{"formula": "Ti₄Fe", "sg": "I4/m", "case": "pressure: 12 GPa", "xc": "r2SCAN", "cell volume per atom [Å3/atom]": 14.2}
{"formula": "ZrAgIn", "sg": "Cmcm", "xc": "PBEsol", "density of states within about 0.4 eV of the Fermi energy [states/eV per atom]": 0.664}
{"formula": "CoIn₄", "sg": "Pm3̄m", "xc": "r2SCAN", "heat of formation [eV/atom]": 0.09}
{"formula": "LiSrP", "sg": "P4/nmm", "xc": "r2SCAN", "heat of formation [eV/atom]": -1.15}
{"formula": "Sr2AuSb", "sg": "I4/mmm", "xc": "N12-SX", "cell volume per atom [Å3/atom]": 30.5}
{"formula": "CuZn2Al", "sg": "Pmm2", "xc": "HSE12s", "density of states within about 0.2 eV of the Fermi energy [states/eV per atom]": 0.208, "average electron speed at the Fermi level [10⁵ m/s]": 10.21}
{"formula": "MgZn₃Si₄As₈", "sg": "P1", "xc": "HSE06", "computed direct band gap [eV]": 1.874}
{"formula": "RbK2ReO4", "sg": "I-4", "case": "at 10 GPa", "xc": "r2SCAN", "remark": "without LO-TO splitting", "highest-frequency Γ mode without LO–TO splitting [cm-1]": 905}
{"formula": "Ti₄Zn", "sg": "I4/mmm", "case": "(100) plane strained biaxially by -1.2%", "xc": "r2SCAN", "remark": "without LO-TO splitting", "highest-frequency Γ mode without LO–TO splitting [cm-1]": 260}
{"formula": "Ba3SSe2", "sg": "Immm", "xc": "LDA", "cell volume per atom [Å3/atom]": 33.1}
{"formula": "TiAu₄", "sg": "I4/m", "xc": "PBEsol", "cell volume per atom [Å3/atom]": 16.5}
{"formula": "Cd₂Sn₂As₂BiSb", "sg": "C2", "xc": "PBEsol", "lowest zone-center optical phonon frequency (negative if imaginary) [cm-1]": 29.47}